Simulation summary

osmium monosilicide (OsSi) (Pm$\bar{3}$m), substrate-free layer, 0.21 nm thick, parallel to the (110) plane, conduction along [001] at 300 K, thickness of 1 atomic plane | PBEsol on rescaled r²SCAN geometries (remark: not checked against measurements) | ballistic conductance per width (Fermi level shifted by -0.2 eV) 4.73 G₀/nm | ballistic conductance per width (Fermi level shifted by -0.1 eV) 4.85 G₀/nm | ballistic conductance per width (Fermi level shifted by +0.1 eV) 4.54 G₀/nm | ballistic conductance per width (Fermi level shifted by +0.2 eV) 4.42 G₀/nm
In-Ga-Zn oxide (amorphous, 2:1:1 metal atomic ratio), In atom (bonded to 6 O at 2.10 to 2.23 Å), melt-quench model no. 8, without defects | r²SCAN with semicore states (remark: such values missed their lab check, which had only other elements; a learned potential made the glass) | quadrupole coupling C_Q of ¹¹⁵In -103 MHz
monoclinic ZrO$_2$(001) hydroxylated to 7.5 bridged OH groups/nm², O atom (in C4H13HfN2O; bonded to H and Hf, and to Zr of the surface) of the adsorbed product of the step O-Hf(NMe2)3* + H2O → O-Hf(NMe2)2(OH)* + HNMe2 (earlier: Hf(NMe2)4 binds at O-H and loses NMe2 as HNMe2), surface coverage 0.93 nm⁻² | PBEsol ΔSCF on r²SCAN+rVV10 geometries (remark: its lab check passed, but had no case like this; the product may have lower forms) | core-level O 1s binding energy (from the vacuum level of the adsorbate-free surface, calibrated to one measured line) 536.71 eV | core-level O 1s binding-energy shift (relative to the substrate's own line) 1.58 eV
amorphous GaZnO_x (Ga/Zn = 2/1), Ga atom (neighbours O at 1.83, 1.83 and 1.86 Å; H at 1.63 Å; nearest metal Zn at 3.07 Å; 1.63 Å from the defect) at interstitial H (charge -1; as H on metal; nearest metals Ga at 1.6 Å, Zn at 1.8 Å, Ga at 3.0 Å, Ga at 3.1 Å and Ga at 3.2 Å) | HSE06 on r²SCAN geometries (remark: such values missed their lab check; a learned potential made the glass; usually not the lowest form at this charge; includes a lasting rearrangement of the glass) | quadrupole coupling C_Q of ⁷¹Ga 11.3 MHz | field-gradient asymmetry η 0.79
monoclinic HfO$_2$(001) hydroxylated to 7.6 bridged OH groups/nm², C atom (in C2H6HfN; bonded to 3 H and N; one of 2 alike) of the adsorbed product of the step O-H* + (O)2Hf(NMe2)2* → (O)3Hf(NMe2)* + HNMe2 (earlier: Hf(NMe2)4 binds at O-H and loses NMe2 as HNMe2, then the grafted group loses NMe2 as HNMe2 to another O-H), surface coverage 0.95 nm⁻² | HSE06 ΔSCF on r²SCAN+rVV10 geometries (remark: not checked against measurements; the product may have lower forms) | core-level C 1s binding-energy shift (relative to C bonded to 3 H and N in gaseous Hf(NMe2)4, a mean over 8 such atoms) -0.71 eV
gaseous SbH2(tBu), name: (tert-butyl)dihydridoantimony | binary-encounter-Bethe (BEB) theory on G0W0 levels//ωB97X-D3(BJ) (remark: not checked against measurements) | total electron-impact ionization cross section at 70 eV 17.6 Å² | total electron-impact ionization cross section at 100 eV 16.6 Å² | total electron-impact ionization cross section at 200 eV 12.7 Å² | total electron-impact ionization cross section at 500 eV 7.20 Å² | total electron-impact ionization cross section at 1000 eV 4.30 Å²
hydroxylated α-Al$_2$O$_3$(0001) (15.3 bridging OH/nm²), N atom (in a molecule with no bond to the surface; bonded to 2 H and C; accepting an H bond from O) of intact adsorbed (3-aminopropyl)triethoxysilane, surface coverage 0.73 nm⁻² | HSE06 ΔSCF on r²SCAN+rVV10 geometries (remark: not checked against measurements) | core-level N 1s binding-energy shift (relative to N bonded to 2 H and C in gaseous APTES) -0.68 eV
dissociation of adsorbed Ti(CH$_3$)Cl$_3$ into adsorbed Ti(CH$_2$)Cl$_3$ and H on the Si-terminated C54-TiSi$_2$(111) surface precovered with 8.8 CH$_3$/nm², surface cell area 1.36 nm² | rev-vdW-DF2 (remark: this method missed its lab check on clean surfaces' barriers; the surface itself rearranges; an adsorbed state may be short-lived; it may split as it lands; the layer rearranges into a higher form than its reference, and a lower one may exist; may include a further rebuilding of the surface) | activation barrier from the adsorbed reactant 2.14 eV
the aqueous cleavage of the In-As bond of In(OH)2(H2O)-AsH2 (a cluster model of InAs) by H2SO4, 3 further explicit waters, etchant at 1 mol/L, its parts already together, a path on which the metal first binds the new group | LC-ωPBE-D3(BJ)/SMD//B3LYP-D4 (remark: this method missed its lab check; the vibrations don't confirm a saddle; includes the metal's uptake of water; the metal may hold too few waters) | Gibbs energy of the first transition state relative to the separated reactants (In-O forms, 25 °C) -61.4 kJ/mol
gas-phase dissociative electron attachment e⁻ + Hf(NMe2)3(SMe) → Hf(NMe2)2(SMe) + NMe2⁻ | PBE0-D3(BJ)//ωB97X-D3(BJ) (remark: not checked against measurements) | thermochemical threshold energy at 0 K 3.65 eV
ZnMgO$_2$ (Pmc2$_1$), Pt incorporated on the Zn sublattice (PtZn), ordered structure, atoms exchanged with the bulk elements | DFT-HSE06 (remark: a hybrid suits this metal reservoir poorly; not checked against measurements) | formation energy with Fermi level at valence band top (charge -2) 12.00 eV
AlGa$_3$P$_4$ (P$\bar{4}$3m), C interstitial (C$_{\mathrm{i}}$), atomically ordered alloy | DD-RSH-CAM (remark: a lower state may be missing; this method missed its lab check on levels) | zero phonon line (hole capture at charge -1) 1.51 eV | relaxation energy (hole capture at charge -1) 0.35 eV | mean phonon energy (hole capture at charge -1) 53 meV | lower bound on the Huang Rhys factor (hole capture at charge -1) 6.7 | classical barrier to nonradiative capture (hole capture at charge -1) 0.94 eV | emission peak if radiative (hole capture at charge -1) 1.15 eV
Al(dmap)(CH3)2 adsorbed on Al-terminated NiAl(100), dmap: 1-dimethylamino-2-propoxide | r²SCAN+rVV10//rev-vdW-DF2 (remark: the same calculation in rev-vdW-DF2 missed its lab check; some starts fell apart, so it may be short-lived) | adsorption energy (negative if bound) -2.45 eV | formation energy (against Al(s), CH4(g), H2O(g), NH3(g) and H2(g)) 2.33 eV
cobalt metal (Co) (Fm$\bar{3}$m), isolated [110] wire in vacuum, 0.87 nm in diameter,, 14 atoms per unit cell | DFT-PBEsol | mean change in bond length on relaxing from the ideal cut -1.5 % | largest distance between nuclei across the wire 7.2 Å
the gas-phase ion-pair formation e⁻ + GeCl3(hfac) → GeCl2(hfac)⁺ + Cl⁻ + e⁻, hfac: hexafluoroacetylacetonato | PBE0-D3(BJ)//ωB97X-D3(BJ) (remark: not checked against measurements) | thermochemical threshold energy at 0 K 6.75 eV
amorphous Ga-Zn oxide (Ga:Zn = 5:1), Ga atom (bonded to 5 O; 2.77 Å from the defect) at an O vacancy (charge 0; the missing O was bonded to 3 Ga; nearest metals Ga at 1.5 Å, Ga at 1.6 Å, Ga at 2.8 Å, Ga at 3.1 Å and Ga at 3.7 Å) | DFT-r2SCAN (remark: such values missed their lab check; a learned potential made the glass) | quadrupole coupling C_Q of ⁷¹Ga -32.1 MHz | field-gradient asymmetry η 0.84
gas-phase ligand exchange Ni(CH2CHCH2)Cp + SiH2I2 → NiCpI + SiH2ICH2CHCH2 | ωB97X-D3(BJ) | Ni-I distance (new bond in the first product) 2.40 Å | Ni-I Mayer bond order (new bond in the first product) 1.12 | Hirshfeld charge on the Ni in the first product 0.20 e | Si-C distance (new bond in the second product) 1.87 Å | Si-C Mayer bond order (new bond in the second product) 1.06 | Hirshfeld charge on the Si in the second product 0.29 e
first transition state in the aqueous cleavage of the Si-Si bond of SiH2(NH2)-SiH3 (a cluster model of silicon-rich nitride) by HF2⁻, 3 further explicit waters, etchant at 1 mol/L, associative path; at this point: Si-F forms | ωB97M-V/SMD//B3LYP-D4 | Si-Si Wiberg bond order (bond to the leaving group) 0.99 | intrinsic atomic orbital charge on the central Si 0.74 e | intrinsic atomic orbital charge on the leaving Si 0.42 e | Si-F Wiberg bond order (forming bond) 0.04
Si(001)-(2×1), otherwise clean, 1 subsurface Ge atom under the site, reaction SiH3* → SiH2* + H* (decomposition of an adsorbed fragment; the group's H moves to a surface Si atom that is three or more bonds from its site) at the two atoms of one dimer (Si-SiH3 and Si-H), 2.36 nm² surface cell | r²SCAN+rVV10 (remark: this method missed its lab check on barriers; a bare dimer is flat rather than buckled in some state; a spin crossing wasn't calculated; a structure isn't fully relaxed) | activation barrier 0.90 eV | reverse barrier 0.41 eV
β-Si3N4 (P63/m), P on Si's site next to a vacancy of N, on the N site with 3 Si neighbours at a mean 1.74 Å, net spin 1 μB at charge +1 and 0 μB at charge 0 | DFT-HSE06 (remark: one charge is never the lowest (negative U); such values missed their lab check) | relaxation energy (charge +1, from the geometry of charge 0) 0.85 eV | Huang Rhys factor (charge +1, from the geometry of charge 0) 17 | effective phonon energy (charge +1, along the +1/0 configuration coordinate) 43 meV | relaxation energy (charge 0, from the geometry of charge +1) 0.98 eV | Huang Rhys factor (charge 0, from the geometry of charge +1) 17 | effective phonon energy (charge 0, along the +1/0 configuration coordinate) 52 meV
N_O near the interface of the SiO$_2$-capped polar faces of Al$_{0.25}$Ga$_{0.75}$N, interface 2, Al$_{0.25}$Ga$_{0.75}$N (000$\bar{1}$) (N face)/amorphous SiO$_2$, d = 5.5 Å into the SiO$_2$, site bonded to 2 Si atoms | DFT-r2SCAN (remark: one site in one model; not converged with the cell's size; the same calculation in HSE06 missed its lab check) | transition level above valence band of Al0.25Ga0.75N (+2/+1) 0.74 eV
the reaction AlH3I* → AlH2I* + H* on Al-terminated D023-ZrAl3(110) | rev-vdW-DF2 | Al-H distance in the transition state (breaking bond) 2.57 Å | magnitude of the transition state's imaginary frequency (rigid slab) 127 cm-1 | net Bader charge on the adsorbate in the transition state -1.86 e | zero-point correction to the forward barrier -0.03 eV
bare Mo(110) slab, Hf atom (bonded to 3 N and C, and to 3 Mo of the surface) of intact adsorbed HfCp(NMe2)3, surface coverage 0.89 nm⁻² | r²SCAN ΔSCF on r²SCAN+rVV10 geometries (remark: its lab check passed, but had no case like this; partly dissociated, with a bond stretched by over 18%; its calibration, in a metal, may not carry over; less sure for a transition metal in a compound) | core-level Hf 4f7/2 binding energy (from the Fermi level, calibrated to one measured line) 15.09 eV
Ru$_2$Si (Pnma), substrate-free layer, 0.7 nm thick, parallel to the (100) plane, 16 atomic layers thick, terminated on each side by Ru 0.18 Å above the next Si plane before relaxation, current in the [001] direction at 300 K | PBEsol on rescaled r²SCAN geometries (remark: not checked against measurements; functionals differ widely on its moments) | ballistic conductance per width 3.28 G₀/nm | ballistic conductance per cross-sectional area 0.363 ×10¹⁵ S/m² | ratio to the bulk's ballistic conductance per area 0.664 | ratio to the bulk's conductivity (at the same constant relaxation time) 0.373
near-interfacial (V_O + N) defect in the a-Al$_2$O$_3$/bixbyite In$_2$O$_3$(001) heterostructure, 1.2 Å deep in a-Al$_2$O$_3$, measured from interface 1 | DFT-r2SCAN (remark: one site in one model; a lower structure may be missing; the passivant doesn't stay bonded at the defect; includes a wider rearrangement of the stack; not checked against measurements) | binding energy (positive if bound) relative to a free N atom (Fermi level at the VBM of bixbyite In2O3) 3.92 eV
gaseous FeCl(CO)3, name: tricarbonylchloroiron | G0W0@ωB97X-D3(BJ)//ωB97X-D3(BJ) (remark: not checked against measurements; a ground state's spin is unsure) | binding energy of occupied level 13 (counted from the highest, with levels of like energy grouped) 11.5 eV | binding energy of occupied level 14 (counted from the highest, with levels of like energy grouped) 15.4 eV | binding energy of occupied level 15 (counted from the highest, with levels of like energy grouped) 15.5 eV | binding energy of occupied level 16 (counted from the highest, with levels of like energy grouped) 16.5 eV | binding energy of occupied level 17 (counted from the highest, with levels of like energy grouped) 17.0 eV | binding energy of occupied level 18 (counted from the highest, with levels of like energy grouped) 17.3 eV
hexagonal gallium mononitride, As–vacancy complex (AsN–VN), total spin moment of 0 μB in the +1 charge state and 1 μB in the 0 charge state, with a metastable structure in the +1 charge state | HISS (remark: from an extrapolated curve; such barriers missed their lab check, and real ones can be far lower) | classical capture barrier from the configuration-coordinate curves (electron capture at charge +1) 0.00 eV
amorphous GeSe, reaction Ge-Ge + H2 → Ge-H + H-Ge of one molecule with one Ge-Ge bond, at one 2.65 Å bond picked for a low transition state, with the attacked Ge bonded to 2 Se and 2 Ge, and the leaving Ge to 2 Se and 2 Ge at angles of 92°, 114° and 116° to the bond | transition-state theory on r²SCAN+rVV10 (remark: not checked against measurements; a learned potential made the glass; no tunnelling or back reaction) | log10 of the prefactor in s⁻¹ (including the zero-point term, 25 °C) 13.0 | log10 of the rate constant in s⁻¹ (once the molecule is beside the bond, 400 °C) 5.4 | log10 of the rate per bond in s⁻¹ (in equilibrium with the gas at 1 bar, 400 °C) -2.2 | log10 of the prefactor in s⁻¹ (including the zero-point term, 400 °C) 12.7 | log10 of the rate constant in s⁻¹ (once the molecule is beside the bond, 900 °C) 8.4 | log10 of the rate per bond in s⁻¹ (in equilibrium with the gas at 1 bar, 900 °C) 2.0
the gas-phase oxidative addition Rh(CH2CHCH2)(CO)2 + CH3OH → RhH(CH2CHCH2)(CH3O)(CO)2 | PBE0-D3(BJ)//ωB97X-D3(BJ) (remark: the same calculation in ωB97M-V missed its lab check on transition metals' reaction enthalpies; the path may end in a higher isomer of the product) | reaction enthalpy at 298 K 94.1 kJ/mol
Mg at the Σ3 [1$\bar{1}$0] symmetric tilt grain boundary with (111) boundary plane in bcc W, solute coverage 1.44 atoms/nm² | RPBE (remark: the same calculation in r2SCAN missed its lab check) | segregation energy from its most stable site in bulk W (negative if bound) (most stable site) -0.67 eV
one Pt adatom on free-standing monolayer 1H-MoS$_2$ with a 21.8° pentagon-heptagon tilt boundary containing S-S bonds | r²SCAN+rVV10 (remark: not checked against measurements; a trap on the path costs more to leave; leaving the opening costs more) | barrier to pass through the sheet from where it lands 1.08 eV
a 5-atom Co cluster on TiN(111), with a full layer of NH in the places of the next N, lowest flat-lying form | r²SCAN+rVV10 (remark: an idealized termination; the flat form isn't level) | shortest Co-Co distance within the cluster 2.45 Å | shortest distance to a surface H atom 1.74 Å | net Bader charge on the cluster 2.29 e | net Hirshfeld spin moment on the cluster 0.2 μB | adhesion energy against the free cluster frozen in this shape (positive if bound) 7.30 eV